Simulation summary

According to HSE06 hybrid DFT, AgSbTeO6 (P312) has a calculated smallest direct gap of 2.50 eV.

According to r2SCAN meta-GGA, Ag2Ni2AsO6 (C2/m) has a density of 6.22 g/cm³, a formation energy with respect to competing phases of 34 meV per atom, an E_coh per atom of 4.14 eV per atom and an electronic density of states at the Fermi level N(EF) of 0.35 per eV per atom.

At the r2SCAN meta-GGA level, MgZrRh2 (Fm-3m) shows a B0 of 163 GPa.

According to DFT (PBEsol), the (100) surface of CuNb4S8 (F-43m) has an E_vac − EF of 5.11 eV.

According to r2SCAN meta-GGA, Hf2In2N (P-6m2) has an enthalpy of formation of -0.89 eV per atom.

According to r2SCAN meta-GGA, the (11-1) surface of Cs3InO3 (C2/m) has an adsorption energy of the undissociated H2 molecule with the r²SCAN meta-GGA of -0.15 eV.

According to r2SCAN+rVV10, the (0001) surface of Mg2HfO4 (R-3m) (remark: from the mean of two faces 1.9 eV apart) has an IE (semilocal DFT) of 6.51 eV and an E_vac − E_CBM (semilocal DFT) of 1.89 eV.

According to HSE06 hybrid DFT, KTiO(OH)3 (R-3c) has an enthalpy of formation of -1.89 eV per atom.

At the HSE06 hybrid DFT level, SrCa2WO6 (R3) shows a volume per atom of 13.6 Å^3/atom.

At the r2SCAN meta-GGA level, the (001) surface of ZrSb2 (P4/nmm) shows a surface formation energy of 0.79 J/m2.

According to HSE06 hybrid DFT, K2TiO2(O2) (Pbcn) has a calculated smallest direct gap of 5.02 eV, a density of 3.02 g/cm³ and a formation energy with respect to competing phases of 30 meV per atom.

At the r2SCAN meta-GGA level, PbTcO3 (R-3c) shows a largest site-resolved magnetic moment of 1.53 μ_B, a magnetization of 0.00 T and a magnetic energy difference ΔE = E_other − EFM (lowest-energy other order) of -316 meV per magnetic atom.